Within DFT-HSE06, the gallium–vacancy complex (Ga_Mg–Vac_Mg) in cubic magnesium monoxide (MgO) (Fm-3m) (charge +1, spin 1, about C2v symmetry, nucleus: Mg with 6 O at 2.06 to 2.14 Å, 2.14 Å from the atom with the most spin, mean of 4 alike) (remark: the isotropic part lacks core polarization) is found to have a smallest-magnitude principal value of the ²⁵Mg hyperfine tensor of 0.83 MHz, a ²⁵Mg HFC principal component A_ii (middle in magnitude) of 1.15 MHz and a principal value of A(²⁵Mg) with the greatest magnitude of 1.19 MHz.